formula, case, theory, "O–Ga separation averaged over 2 neighbours of the defect's oxygen atom (64-site supercell, single-k-point sampling) [Å]", Mg-O bond distance at the defect in the 64-site cell with one k-point [Å]
gallium phosphide (GaP), "(Mg_Ga–O_P) defect complex, charge -2, Cs symmetry", PBEsol at r2SCAN's lattice, 1.911, 2.004